DFT results

r²SCAN with HSE06's opening gives a-SiO2/largely crystalline HfO2 with a layer of (Zr,Ge)Ox, Zr:Ge = 75:25 (remark: a learned potential made the glass) a calculated Eg(slab) of 5.049 eV.

r²SCAN with HSE06's opening gives a-SiO2/largely crystalline HfO2 with a layer of (Na,Ga)Ox, Na:Ga = 75:25 (remark: a learned potential made the glass) a calculated Eg(slab) of 4.723 eV.

r²SCAN with HSE06's opening predicts that a-SiO2/largely crystalline HfO2 with a layer of (Dy,Nd)Ox, Dy:Nd = 50:50 (remark: a learned potential made the glass; 4f levels left out) has a calculated Eg(slab) of 5.003 eV.

r²SCAN with HSE06's opening gives a-SiO2/largely crystalline HfO2 with a layer of (Li,Sc)Ox, Li:Sc = 50:50 (remark: a learned potential made the glass) a calculated Eg(slab) of 4.931 eV.

r²SCAN with HSE06's opening predicts that a-SiO2/largely crystalline HfO2 with a layer of (B,Li)Ox, B:Li = 75:25 (remark: a learned potential made the glass) has a calculated Eg(slab) of 4.872 eV.

r²SCAN with HSE06's opening gives a-SiO2/largely crystalline HfO2 with a layer of (Mg,Sr)Ox, Mg:Sr = 75:25 (remark: a learned potential made the glass) a calculated Eg(slab) of 4.862 eV.

r²SCAN with HSE06's opening gives amorphous SiO2/largely crystalline HfO2 with an oxide layer of 50% Ba and 50% Rb (remark: a learned potential made the glass) a calculated Eg(slab) of 4.207 eV.

r²SCAN with HSE06's opening predicts that a-SiO2/largely crystalline HfO2 with a layer of (Dy,B)Ox, Dy:B = 75:25 (remark: a learned potential made the glass; 4f levels left out) has a calculated Eg(slab) of 5.055 eV.

r²SCAN with HSE06's opening gives amorphous SiO2/largely crystalline HfO2 with an oxide layer of La, at 3.6×10¹⁴ cations/cm² (remark: a learned potential made the glass; this method failed its lab check) a calculated Eg(slab) of 5.023 eV.

r²SCAN with HSE06's opening predicts that a-SiO2/largely crystalline HfO2 with a layer of (Al,Pb)Ox, Al:Pb = 75:25 (remark: a learned potential made the glass) has a calculated Eg(slab) of 4.760 eV.

r²SCAN with HSE06's opening predicts that a-SiO2/largely crystalline HfO2 with a layer of (Ge,Ti)Ox, Ge:Ti = 50:50 (remark: a learned potential made the glass) has a calculated Eg(slab) of 4.227 eV.

r²SCAN with HSE06's opening gives a-SiO2/largely crystalline HfO2 with a layer of (In,Ti)Ox, In:Ti = 50:50 (remark: a learned potential made the glass) a calculated Eg(slab) of 4.273 eV.